First-principles data

* Sb4As2TeSe3 (space group Cm): DFT-LDA (remark: doubtful: it includes the strain energy of another functional's geometry) E_mix (ref. Sb2AsTe2 and Sb2AsSe2, both C2/m) 12.27 meV/atom